DFT results

According to GGA-PBEsol, Al3P2As (#156) has a volume per atom of 21 Å³ per atom.